DFT results

When one Si atom on suspended graphene with a hexagonal hexavacancy whose 6 edge carbons are substituted with O (at the landing position) is calculated with r2SCAN+rVV10 (remark: bonds of the sheet break open), the total spin magnetic moment is 0.00 Bohr magnetons.

When Si on Mo's site beside a vacancy of S in free-standing monolayer 2H-MoS2 is calculated with HSE06 (remark: such sites, shapes and spins missed their lab check), the net spin magnetic moment (q = -1) is 1 Bohr magnetons, the Si–S bond length to the nearest neighbor (q = -1) is 2.19 angstrom, the Bader charge of the Si atom in charge state -1 is 2.35 e, the Si–S bond length to the nearest neighbor (q = -2) is 2.21 angstrom and the Bader charge of the Si atom in charge state -2 is 2.46 e.

We ran HSE06 on interstitial Si near the interface of SiO2 on Si(001) (model 3) (1.0 Å into the amorphous SiO2 from interface 1, bonded to 3 O at charge +2, bonded to 1 H + 3 Si at charge 0) (remark: one site in one model; the defect moves or rebonds away from this site) and found that its total spin moment in charge state 0 is 0.00 Bohr magnetons, its nearest-neighbor distance of the Si atom, to H, charge state 0 is 1.476 angstrom and its intrinsic atomic orbital charge, Si atom, q = 0 is -0.09 e.

When In on Al's site near the interface of amorphous Al2O3 on amorphous InGa3Zn2O8 (2.3 Å into the amorphous Al2O3 from interface 2, at a site bonded to 4 O) is calculated with HSE06 (remark: one site in one model), the total spin moment in charge state +2 is 0.00 Bohr magnetons, the nearest-neighbor distance of the In atom, to O, charge state +2 is 2.017 angstrom and the intrinsic atomic orbital charge, In atom, q = +2 is 1.33 e.